Compound; Space group; Method; Isotropic Migdal–Eliashberg critical temperature including the spin-orbit interaction [K]
WZnAl2; #139; isotropic Eliashberg theory in PBEsol, with spin-orbit coupling; 0.0
anti-ThCr2Si2-type La2BiO2; -; isotropic Eliashberg theory in PBEsol, with spin-orbit coupling; 0.3
Ir3Cu; Pm-3m; isotropic Eliashberg theory in PBEsol, with spin-orbit coupling; 10.5
A15 Ta3Sn; -; isotropic Eliashberg theory in PBEsol, with spin-orbit coupling; 20.6